DFT results

| compound | symmetry | system | theory | ionisation energy [eV] |
|---|---|---|---|---|
| Mg2SSe | I-42d | (110) surface, 10.2 Å film | DFT-PBEsol | 6.22 |
| cerium oxide (CeO₂) | - | slab cut parallel to the (111) plane, thickness of about 9 Å, with substitution of the outermost O by S | HISS | 8.77 |